Crystal, Space group, System, Functional, Result
Li2ZnCl4, I41/amd, "Se substituting for Cl, 1 in 16", GGA-PBEsol, substitutional energy 2.95 eV
Na2InAl, I-4m2, -, GGA-PBE, calculated bandgap 0.00 eV